Crystal  Symmetry  System  Method  Result
VNbCN  P4/mmm  (001)-plane biaxial strain: +1.2%  RPBE  electronic DOS in a window of about ±0.2 eV centered on the Fermi energy 0.591 states/eV per atom; ⟨v$_F$⟩ 5.110 10⁵ m/s
TiCr$_2$Ge$_6$  C222  -  DFT-PBE  electronic DOS in a window of about ±0.2 eV centered on the Fermi energy 0.380 states/eV per atom; spin polarization P close to the Fermi level -11.03 %; highest spin moment of any atom 1.072 Bohr magnetons